{"formula": "SiC", "sg": "F-43m", "case": "Ge_Si at the (111) extrinsic stacking fault, charge state 0", "xc": "PBEsol on r2SCAN geometries", "remark": "not checked against measurements", "segregation energy at the site closest to the fault plane (negative = bound) [eV]": 0.016, "segregation energy at the lowest-energy site near the fault (negative = bound) [eV]": -0.017}